DFT results

With LAK with a full core hole on r2SCAN geometries, we obtain for an O atom (neighbours Zn at 1.85 Å (which has 3 O), In at 2.03 Å (4 O), In at 2.22 Å (6 O); 3.19 Å from the defect) at an O vacancy (charge +2; the missing O was bonded to 2 In and 1 Zn; nearest metals Zn at 2.0 Å, In at 2.0 Å, In at 2.6 Å, Ga at 3.1 Å and Ga at 3.2 Å) in non-crystalline InGaZnO<sub>4</sub> formed by cooling at 270 kelvin per picosecond (remark: such values missed their lab check; a learned potential made the glass) a shift of the onset of the O K-edge absorption (relative to the same atom without the defect) of -0.14 eV and a shift of the centroid of the O K-edge absorption (relative to the same atom without the defect) of 0.38 eV.